Computed values

polar orthorhombic ZrO2 (space group 29) with cation-site Ga at 6.25% and compensating O vacancies on 1.56% of the O sublattice, film orientation (001), biaxial strain -1%, one Zr30Ga2O63 SQS, switching path: uniform, via Pbcm, oxygen through the cation planes by r2SCAN+rVV10 => mean displacement of the anion sublattice relative to the cation sublattice 0.752 Å, effective charge per anion over the polarization reversal path -1.98 e